First-principles data

formula  symmetry  functional  result
Ru2Rh3Pt4  C2/m  PBEsol  Debye characteristic temperature from elastic data 410.4 K
AgInSe2  R-3m  BEEF-vdW  density of states N(E) averaged over approximately EF ± 0.4 eV 0.346 states/eV per atom
Cs4K4Te3Se  I4mm  PET-OMat-S (machine-learned potential)  cell volume per atom 47.1 A^3/atom
hafnium titanium carbide (Hf2TiC2)  C2/m  LDA  density of states N(E) averaged over approximately EF ± 0.2 eV 0.389 states/eV per atom